DFT results

r²SCAN predicts that a free-standing wire, 0.65 nm across and running along [0001], of NbSi2 (P6222) (15 atoms per repeat, as Nb5Si10) (remark: partly reconstructed from the ideal cut) has a Fermi-level DOS per atom of 0.308 states/(eV atom).